## the gas-phase ion-pair formation e⁻ + TeBr2 → TeBr⁺ + Br⁻ + e⁻
r2SCAN-D4//ωB97X-D3(BJ) results
remark: not checked against measurements
minimum energy thermochemically required for the reaction at 0 K: 7.36 eV

## gas-phase EI fragmentation pathway BH₂(NH₂) + e⁻ → [BH₂]⁺ + NH₂ + 2e⁻
r2SCAN-D4//ωB97X-D3(BJ) results
remark: not checked against measurements
minimum energy thermochemically required for the reaction at 0 K: 14.33 eV

## gas-phase dissociative ionization e⁻ + Ti(vinyl)(OMe)3 → Ti(OMe)3⁺ + C2H3 + 2 e⁻
r2SCAN-D4//ωB97X-D3(BJ) results
remark: not checked against measurements
minimum energy thermochemically required for the reaction at 0 K: 9.18 eV

## gas-phase reaction e + PCl₃ → PCl₂ + Cl⁺ + 2e
B2GP-PLYP-D3(BJ)//ωB97X-D3(BJ) results
remark: not checked against measurements
minimum energy thermochemically required for the reaction at 0 K: 16.07 eV

## reaction AlH(PH₃)(g) + e⁻ → Al(PH₃)⁺(g) + H⁻(g) + e⁻
CCSD(T)//ωB97X-D3(BJ) results
remark: not checked against measurements
minimum energy thermochemically required for the reaction at 0 K: 7.69 eV

## the gas-phase dissociative electron attachment e⁻ + BH2(NEt2) → BH2⁻ + NEt2
CCSD(T)//ωB97X-D3(BJ) results
remark: not checked against measurements; a ground state's spin is unsure
minimum energy thermochemically required for the reaction at 0 K: 5.36 eV

## gas-phase dissociative electron attachment e⁻ + BMeCl → BMe + Cl⁻
ωB97M-V//ωB97X-D3(BJ) results
remark: not checked against measurements
minimum energy thermochemically required for the reaction at 0 K: 0.40 eV

## gas-phase ion-pair formation e⁻ + MoCp2(OH) → MoCp2⁺ + OH⁻ + e⁻
r2SCAN-D4//ωB97X-D3(BJ) results
remark: not checked against measurements
minimum energy thermochemically required for the reaction at 0 K: 7.41 eV

## gas-phase dissociative electron attachment e⁻ + Si(OH)(OEt) → Si(OH)⁻ + OEt
ωB97M-V//ωB97X-D3(BJ) results
remark: not checked against measurements; a structure keeps a stray imaginary mode
minimum energy thermochemically required for the reaction at 0 K: 4.49 eV

## gas-phase ion-pair formation e⁻ + MnMe(CO)4 → MnMe(CO)3⁻ + CO⁺ + e⁻
PBE0-D3(BJ)//ωB97X-D3(BJ) results
remark: not checked against measurements; the double hybrid and the other functionals disagree
minimum energy thermochemically required for the reaction at 0 K: 13.64 eV

## gas-phase dissociative electron attachment e⁻ + SnMe(OMe) → SnMe + OCH3⁻
PBE0-D3(BJ)//ωB97X-D3(BJ) results
remark: not checked against measurements
minimum energy thermochemically required for the reaction at 0 K: 1.81 eV

## F-atom loss on electron ionization of gaseous SiF₂BrI (products: SiFBrI⁺ + F + 2 e⁻)
CCSD(T)//ωB97X-D3(BJ) results
remark: not checked against measurements
minimum energy thermochemically required for the reaction at 0 K: 14.27 eV